First-principles data

Task: estimate the PBEsol+D3(BJ)-ATM result for Bi2LaO4Cl (space group P4/mmm, no. 123) (ε_biax = +1% in the (001) plane).
Answer: effective mass of electrons 0.26 m₀

Task: estimate the SCAN result for Li2SiSe3 (space group Cmc2_1, no. 36).
Answer: effective mass of electrons 0.58 m₀

Q: What does r2SCAN+D3(BJ) give for In2SeS (space group R3m)?
A: The effective mass of electrons is 0.15 m₀.

Q: What does WC give for TlAuS2 (space group Cmcm)?
A: The effective mass of electrons is 0.44 m₀.

Q: What does GLLB-SC give for Pb2Mg2SSe3 (space group P4mm) (at 1.5 GPa)?
A: The effective mass of electrons is 0.38 m₀.

Task: estimate the HSE06+D3 result for AsNS2Cl6 (space group Immm, no. 71).
Answer: effective mass of electrons 0.75 m₀

Task: estimate the r2SCAN+D3(BJ) result for alpha-NbO2.
Answer: effective mass of electrons 4.98 m₀
Experiment gives it an electron mass of 13 m_e.

Q: What does DFT-PBEsol give for TlKO (space group C2/m, no. 12) (-2.4% uniaxial deformation along [010])?
A: The effective mass of electrons is 0.38 m₀.